Simulation summary

Q: What does LDA give for a 2D slab of antimony selenide (Sb2Se3) (No. 62) (1L nanosheet)?
A: The electron affinity (EA) is 4.44 eV.
When Sb2Se3 (Pnma) is measured, the electron affinity is 4.15 eV.

Task: estimate the r²SCAN result for a (010) slab of GeSi2 (No. 44) (H-terminated 11.7 Å slab).
Answer: electron affinity (EA) 3.50 eV

Q: What does r²SCAN give for a sheet of Cr2ICl5 (remark: doubtful)?
A: The electron affinity (EA) is 5.11 eV.

Task: estimate the GGA-PBE result for a (11-20) slab of Li2NbBiO6 (No. 148) (10.5 Å thin film).
Answer: electron affinity (EA) 6.28 eV